r²SCAN run on beta-Ga2O3 in C2/m, Ga-site Co, Ga site with O coordination number 6 and average bond distance 2.00 Å, supercell moment 1 μB for charge +1, 0 μB for charge 0 (remark: the spin is unsure; a lower electronic state was found; such values missed their lab check) finished: E_rel (q = +1, from the q = 0 geometry) = 0.61 eV, electron–phonon coupling strength (Huang–Rhys factor) in charge state +1, from the geometry of charge state 0 = 10, ħω_eff, charge state q = +1, along the +1/0 configuration coordinate = 50 meV, E_rel (q = 0, from the q = +1 geometry) = 0.64 eV, electron–phonon coupling strength (Huang–Rhys factor) in charge state 0, from the geometry of charge state +1 = 10, ħω_eff, charge state q = 0, along the +1/0 configuration coordinate = 51 meV
HISS run on corundum (Al2O3), complex formed by Al-site C and a missing O atom, N↑ − N↓ equivalent to 1 μB at q = 0 and 2 μB at q = -1 (remark: it has rearranged away from the named sites; one charge is never the lowest (negative U); the same atoms are lower as another defect; such values missed their lab check) finished: E_rel (q = 0, from the q = -1 geometry) = 2.17 eV, E_rel (q = -1, from the q = 0 geometry) = 4.18 eV
r²SCAN run on monoclinic ZrO2 in P21/c, vanadium (V, which isn't a vacancy) on Zr's site, net spin 2 μB at charge -1 and 3 μB at charge -2 (remark: from an extrapolated curve; such values missed their lab check) finished: E_rel (q = -2, from the q = -1 geometry) = 0.88 eV, electron–phonon coupling strength (Huang–Rhys factor) in charge state -2, from the geometry of charge state -1 = 22
DD-r2SCAN run on α-quartz SiO2, complex formed by O-site S and Si-site Sn, total spin moment of 0 μB in the +2 charge state and 1 μB in the +1 charge state, with a metastable structure in the +2 charge state (remark: it has rearranged away from the named sites; one charge is never the lowest (negative U); a lower electronic state was found; such values missed their lab check) finished: E_rel (q = +2, from the q = +1 geometry) = 3.01 eV, E_rel (q = +1, from the q = +2 geometry) = 4.08 eV
HISS run on alpha-GaN, complex formed by Ga-site Ca and N-site P, total spin moment of 1 μB in the +2 charge state and 0 μB in the +1 charge state, with a metastable structure in the +2 charge state (remark: it has rearranged away from the named sites; one charge is never the lowest (negative U); such values missed their lab check) finished: E_rel (q = +2, from the q = +1 geometry) = 0.68 eV, electron–phonon coupling strength (Huang–Rhys factor) in charge state +2, from the geometry of charge state +1 = 19, ħω_eff, charge state q = +2, along the +2/+1 configuration coordinate = 31 meV, E_rel (q = +1, from the q = +2 geometry) = 0.83 eV, electron–phonon coupling strength (Huang–Rhys factor) in charge state +1, from the geometry of charge state +2 = 20, ħω_eff, charge state q = +1, along the +2/+1 configuration coordinate = 36 meV
DD-r2SCAN run on quartz-type GeO2, Ge-site Mg, total spin moment of 0 μB in the 0 charge state and 1 μB in the -1 charge state, with a metastable structure in the -1 charge state (remark: it has rearranged away from the named sites; such values missed their lab check) finished: E_rel (q = 0, from the q = -1 geometry) = 2.74 eV
HISS run on wurtzite AlN in P6_3mc, N-site O, N↑ − N↓ equivalent to 0 μB at q = +1 and 1 μB at q = 0 (remark: one charge is never the lowest (negative U); such values missed their lab check) finished: E_rel (q = +1, from the q = 0 geometry) = 1.77 eV, electron–phonon coupling strength (Huang–Rhys factor) in charge state +1, from the geometry of charge state 0 = 29, ħω_eff, charge state q = +1, along the +1/0 configuration coordinate = 58 meV, ħω_eff, charge state q = 0, along the +1/0 configuration coordinate = 56 meV, FWHM at 0 K of the luminescence from hole capture by a centre of charge 0 = 0.80 eV
DD-r2SCAN run on 4H-SiC in P6_3mc, complex formed by C-site O and Si-site Sc, on a hexagonal C lattice site and a quasi-cubic Si lattice site, total spin moment 0 μB in the +1 charge state and 1 μB in the 0 charge state (remark: such values missed their lab check) finished: E_rel (q = +1, from the q = 0 geometry) = 1.16 eV, electron–phonon coupling strength (Huang–Rhys factor) in charge state +1, from the geometry of charge state 0 = 25, ħω_eff, charge state q = +1, along the +1/0 configuration coordinate = 44 meV, ħω_eff, charge state q = 0, along the +1/0 configuration coordinate = 40 meV, FWHM at 0 K of the luminescence from hole capture by a centre of charge 0 = 0.44 eV
r²SCAN run on diamond cubic Si in Fd-3m, S on Si's site next to Te on Si's site, net spin 0 μB at charge +2 and 1 μB at charge +1 (remark: depends on the cell's size; such values missed their lab check) finished: E_rel (q = +2, from the q = +1 geometry) = 0.02 eV, electron–phonon coupling strength (Huang–Rhys factor) in charge state +2, from the geometry of charge state +1 = 0.80, ħω_eff, charge state q = +2, along the +2/+1 configuration coordinate = 28 meV, E_rel (q = +1, from the q = +2 geometry) = 0.02 eV, electron–phonon coupling strength (Huang–Rhys factor) in charge state +1, from the geometry of charge state +2 = 0.75, ħω_eff, charge state q = +1, along the +2/+1 configuration coordinate = 27 meV
HISS run on c-BN, H in an interstitial position, N↑ − N↓ equivalent to 0 μB at q = +1 and 1 μB at q = 0 (remark: such values missed their lab check) finished: E_rel (q = +1, from the q = 0 geometry) = 0.94 eV, electron–phonon coupling strength (Huang–Rhys factor) in charge state +1, from the geometry of charge state 0 = 9.1, ħω_eff, charge state q = +1, along the +1/0 configuration coordinate = 97 meV, E_rel (q = 0, from the q = +1 geometry) = 1.05 eV, electron–phonon coupling strength (Huang–Rhys factor) in charge state 0, from the geometry of charge state +1 = 9.1, ħω_eff, charge state q = 0, along the +1/0 configuration coordinate = 111 meV
HISS run on HfSiO4 in I41/amd, B on Si's site, net spin 1 μB at charge 0 and 0 μB at charge -1 (remark: such values missed their lab check) finished: E_rel (q = 0, from the q = -1 geometry) = 1.50 eV, electron–phonon coupling strength (Huang–Rhys factor) in charge state 0, from the geometry of charge state -1 = 48, ħω_eff, charge state q = 0, along the 0/-1 configuration coordinate = 27 meV, E_rel (q = -1, from the q = 0 geometry) = 2.11 eV, electron–phonon coupling strength (Huang–Rhys factor) in charge state -1, from the geometry of charge state 0 = 44, ħω_eff, charge state q = -1, along the 0/-1 configuration coordinate = 45 meV
HSE06 run on monoclinic HfO2 in P21/c, C on O's site next to La on Hf's site, on the O site with 3 Hf neighbours at a mean 2.08 Å, net spin 0 μB at charge +3 and 1 μB at charge +2 (remark: it has rearranged away from the named sites; such values missed their lab check) finished: E_rel (q = +3, from the q = +2 geometry) = 1.52 eV, electron–phonon coupling strength (Huang–Rhys factor) in charge state +3, from the geometry of charge state +2 = 37, ħω_eff, charge state q = +3, along the +3/+2 configuration coordinate = 36 meV, E_rel (q = +2, from the q = +3 geometry) = 1.31 eV, electron–phonon coupling strength (Huang–Rhys factor) in charge state +2, from the geometry of charge state +3 = 31, ħω_eff, charge state q = +2, along the +3/+2 configuration coordinate = 37 meV
DD-r2SCAN run on rutile TiO2 in P4_2/mnm, Ti-site Os, N↑ − N↓ equivalent to 1 μB at q = +3 and 2 μB at q = +2 (remark: depends on the cell's size; such values missed their lab check) finished: E_rel (q = +3, from the q = +2 geometry) = 0.75 eV, electron–phonon coupling strength (Huang–Rhys factor) in charge state +3, from the geometry of charge state +2 = 14, ħω_eff, charge state q = +3, along the +3/+2 configuration coordinate = 44 meV, E_rel (q = +2, from the q = +3 geometry) = 0.72 eV, electron–phonon coupling strength (Huang–Rhys factor) in charge state +2, from the geometry of charge state +3 = 13, ħω_eff, charge state q = +2, along the +3/+2 configuration coordinate = 44 meV
HSE06 run on indium gallium zinc oxide (InGaZnO4) in P2/m, complex formed by the O self-interstitial and the O self-interstitial, ordered cations, spin moment of 1 μB in the +1 charge state and 0 μB in the 0 charge state (remark: one charge is never the lowest (negative U); the pair isn't bound at some charges; from an extrapolated curve; such values missed their lab check) finished: E_rel (q = +1, from the q = 0 geometry) = 1.12 eV
DD-r2SCAN run on antiferrodistortive SrTiO3, Ti-site Ru, N↑ − N↓ equivalent to 2 μB at q = +2 and 3 μB at q = +1 (remark: a lower electronic state was found; depends on the cell's size; may include a distortion of the host itself; such values missed their lab check) finished: E_rel (q = +2, from the q = +1 geometry) = 0.75 eV, electron–phonon coupling strength (Huang–Rhys factor) in charge state +2, from the geometry of charge state +1 = 14, ħω_eff, charge state q = +2, along the +2/+1 configuration coordinate = 41 meV, E_rel (q = +1, from the q = +2 geometry) = 0.82 eV, electron–phonon coupling strength (Huang–Rhys factor) in charge state +1, from the geometry of charge state +2 = 15, ħω_eff, charge state q = +1, along the +2/+1 configuration coordinate = 43 meV